Computed values

Compound, Theory, Remark, Result
Ru(PF3)4 adsorbed on the Ru(0001) surface, RPBE//rev-vdW-DF2, "the same calculation in rev-vdW-DF2 missed its lab check; some starts fell apart, so it may be short-lived", "ΔE_form (ref. Ru(s), HF(g), PH3(g), H2(g)) -5.17 eV"
CHC(O)CHC(C)O adsorbed on the Mo(111) surface, RPBE//rev-vdW-DF2, the same calculation in rev-vdW-DF2 missed its lab check, "energy of formation from CH4(g), H2O(g) and H2(g) 6.11 eV"